When an O atom (neighbours Zn at 1.99 Å (which has 4 O), Zn at 2.02 Å (5 O), Zn at 2.06 Å (4 O), In at 2.22 Å (6 O)) in amorphous indium gallium zinc oxide with an atomic ratio of In:Ga:Zn = 2:1:1 (defect-free, quenched sample 6) is calculated with HSE06 ΔSCF on r²SCAN geometries (remark: not checked against measurements; a learned potential made the glass), the oxygen 1s core-level binding energy minus its mean value in the film without defects is -0.05 eV.